We ran HSE06 hybrid DFT on cubic Cu4OSe (P-43m, No. 215) and found that its theoretical smallest valence-to-conduction band gap at the same k-point is 2.558 eV.
We ran rSCAN on the (110) facet of zinc-blende AlSb (17.6 Å film) and found that its theoretical smallest valence-to-conduction band gap at the same k-point is 1.551 eV. As measured, bulk AlSb (F-43m) has a smallest direct gap of 2.22 eV (300 K).
When the (11-20) facet of α-GeTe (22.9 Å film) is calculated with HSEsol, the theoretical smallest valence-to-conduction band gap at the same k-point is 0.690 eV.
When a (110)-oriented slab of ZnSnSb2 (about 9 Å thick, with As for the outermost Sb) is calculated with HSE06@PBE, the theoretical smallest valence-to-conduction band gap at the same k-point is 1.079 eV.